DFT results

- TiSi₂ (Fddd, orthorhombic), free-standing 1.24 nm thick (010) film, with a the shortest axis and c the longest, 18 atomic layers, both faces Si-terminated and cut 0.72 Å above the next Ti layer, with 4.9 N atoms/nm² adsorbed in an ordered layer on the top face: PBEsol on rescaled r2SCAN geometries (remark: not checked against measurements; partly reconstructed from the ideal cut) nitrogen adsorption energy ΔE_ads per adatom (referenced to ½ N₂, negative if favorable, without zero-point correction) -0.52 eV